Simulation summary

crystal, symmetry, theory, G [GPa], elastic modulus [GPa]
orthorhombic Dy3Pd2Ge3, Cmcm, r2SCAN, 57, 145
monoclinic Zr8C3O2, C2/m, r2SCAN, 95, 239
monoclinic Mo9O26, P2/c, r2SCAN+U, 50, 128
rhombohedral CsPbF3, -, r2SCAN, 7, 19